chalcopyrite MgSiP2 [I-42d]
functional: r2SCAN meta-GGA
rms atomic displacement of magnesium per Cartesian direction at 0 K: 0.060 angstrom
rms atomic displacement of silicon per Cartesian direction at 0 K: 0.048 angstrom
rms atomic displacement of phosphorus per Cartesian direction at 0 K: 0.050 angstrom

Mg3Mo2Al18 [Fd-3m]
functional: r2SCAN meta-GGA
rms atomic displacement of magnesium per Cartesian direction at 0 K: 0.065 angstrom
rms atomic displacement of molybdenum per Cartesian direction at 0 K: 0.032 angstrom
rms atomic displacement of aluminum per Cartesian direction at 0 K: 0.054 angstrom

Ba$_3$Se$_2$S [C2/c, no. 15]
functional: r2SCAN+rVV10
rms atomic displacement of barium per Cartesian direction at 0 K: 0.040 angstrom
rms atomic displacement of selenium per Cartesian direction at 0 K: 0.046 angstrom
rms atomic displacement of sulfur per Cartesian direction at 0 K: 0.058 angstrom

Na$_2$YbGeO$_4$ [I$\bar{4}$2m, no. 121]
functional: r2SCAN meta-GGA
rms atomic displacement of sodium per Cartesian direction at 0 K: 0.063 angstrom
rms atomic displacement of ytterbium per Cartesian direction at 0 K: 0.036 angstrom
rms atomic displacement of germanium per Cartesian direction at 0 K: 0.037 angstrom
rms atomic displacement of oxygen per Cartesian direction at 0 K: 0.060 angstrom

Na$_2$CrCl$_4$ [P2$_1$/c, no. 14]
functional: r2SCAN+U
rms atomic displacement of sodium per Cartesian direction at 0 K: 0.079 angstrom
rms atomic displacement of chromium per Cartesian direction at 0 K: 0.053 angstrom
rms atomic displacement of chlorine per Cartesian direction at 0 K: 0.062 angstrom

normal spinel magnesium orthotitanate
functional: r2SCAN meta-GGA
rms atomic displacement of magnesium per Cartesian direction at 0 K: 0.048 angstrom
rms atomic displacement of titanium per Cartesian direction at 0 K: 0.036 angstrom
rms atomic displacement of oxygen per Cartesian direction at 0 K: 0.053 angstrom

K2Te2O5 [P21/c]
functional: r2SCAN meta-GGA
rms atomic displacement of potassium per Cartesian direction at 0 K: 0.061 angstrom
rms atomic displacement of tellurium per Cartesian direction at 0 K: 0.038 angstrom
rms atomic displacement of oxygen per Cartesian direction at 0 K: 0.067 angstrom

LaY$_2$ScSe$_6$ [R3, no. 146]
functional: r2SCAN+rVV10
rms atomic displacement of lanthanum per Cartesian direction at 0 K: 0.040 angstrom
rms atomic displacement of yttrium per Cartesian direction at 0 K: 0.042 angstrom
rms atomic displacement of scandium per Cartesian direction at 0 K: 0.050 angstrom
rms atomic displacement of selenium per Cartesian direction at 0 K: 0.046 angstrom